The reaction O-SiMe3* + MoO2Cl2 → O-MoO2Cl* + SiMe3Cl (inhibitor's displacement; following O-H* + SiMe3(NMe2) → O-SiMe3* + HNMe2; the grafted Si is bonded to one O of the surface) on hydroxylated (101) surface of α-cristobalite SiO2, 4.9 OH nm⁻², all single silanols (surface supercell of 1.63 nm²) was studied in transition-state theory on HSE06-D3(BJ)//r2SCAN+rVV10 (remark: not checked against measurements), where its log10 of the rate in s⁻¹ per unoccupied site for gas-phase reactant at 1 Torr crossing the barrier at 100 °C equals -20.8, its log10 of the rate in s⁻¹ per unoccupied site for gas-phase reactant at 1 Torr crossing the barrier at 200 °C equals -16.7, its log10 of the rate in s⁻¹ per unoccupied site for gas-phase reactant at 1 Torr crossing the barrier at 300 °C equals -14.0, its log10 of the rate in s⁻¹ per unoccupied site for gas-phase reactant at 1 Torr crossing the barrier at 400 °C equals -12.0, its common logarithm of the rate constant in s⁻¹ for the adsorbed reactant to cross the barrier at 100 °C equals -18.0 and its common logarithm of the rate constant in s⁻¹ for the adsorbed reactant to cross the barrier at 200 °C equals -11.9.

Within HSE06 on r2SCAN geometries, a Ga atom (neighbours O at 1.82, 1.82 and 1.87 Å; nearest metal Ga at 2.77 Å; 1.57 Å from the defect) with the most spin in its sphere at an O vacancy (charge +1; the missing O was bonded to 2 Ga and 1 Zn; nearest metals Ga at 1.6 Å, Ga at 1.8 Å, Zn at 2.0 Å, Zn at 3.1 Å and Ga at 3.7 Å) in low-density a-InGaZnO4 (ρ = 5.24 g/cm³) (remark: not checked against measurements; a learned potential made the glass; this method's Ga and In couplings were 30 to 70% too small in two measured radicals; the isotropic part lacks core polarization; this form is never the stable one in HSE06) is found to have a Ga-69 isotropic HFCC of 907 MHz, a ⁶⁹Ga principal hyperfine coupling (smallest in magnitude) of 840 MHz, an intermediate-magnitude principal value of the ⁶⁹Ga hyperfine tensor of 845 MHz and a largest-magnitude principal value of the ⁶⁹Ga hyperfine tensor of 1037 MHz.